surface reaction COH_ads → OH_ads + C$_{ads}$ over Ru(10$\bar{1}$5) | harmonic transition-state theory on r²SCAN+rVV10//rev-vdW-DF2 (remark: the same calculation in rev-vdW-DF2 missed its lab check on barriers) | lg(k$_{fwd}$/s⁻¹) at 200 °C: 8.8 | lg(k$_{fwd}$/s⁻¹) at 300 °C: 9.4 | lg(k$_{fwd}$/s⁻¹) at 400 °C: 9.9 | log10 of the site-normalized backward rate constant in s⁻¹ at unit coverages, 300 °C: 0.0